Computed values

BaFe2GeN2 in P21/m; r2SCAN; Ba 5d projected DOS at the Fermi level (states/eV per Ba atom): 0.10; Fe 3d projected DOS at the Fermi level (states/eV per Fe atom): 0.39; Ge 4s projected DOS at the Fermi level (states/eV per Ge atom): 0.028; Ge 4p projected DOS at the Fermi level (states/eV per Ge atom): 0.23; N 2p projected DOS at the Fermi level (states/eV per N atom): 0.13
ErTl3 in Pm-3m; r2SCAN; CIELAB lightness L*: 89; a* value: 1; color parameter b*: 6; chroma (C*_ab): 6